Simulation summary

## Cu2InAlS4 (I-42m), -1.5% uniaxial strain along [001]
DFT-PBEsol results
calculated band gap: 0.5 eV

## Nb5Hf (C2/m), -1% uniaxial strain along [100]
WC results
DOS near E_F (about ±0.2 eV): 1.491 states/eV per atom